compound; symmetry; functional; result
K4U3PuO12; C2/m; r²SCAN+U; "nearest neighbours (U–O) 2.05 Å; nearest neighbours (Pu–O) 2.21 Å; nearest neighbours (K–O) 3.00 Å"
Ti2VRh5; Pbam; r²SCAN; magnetic moment 0.0 μB/atom
lanthanum zirconium arsenide LaZrAs2; R-3m; r²SCAN; "band centre from the Fermi level (filled shells, As 4s) -11.04 eV; electrons per atom (filled shells, As 4p) 3.8; band centre from the Fermi level (filled shells, As 4p) -3.11 eV"
Sr3OS2; P-3m1; HSE06; calculated band gap 3.5 eV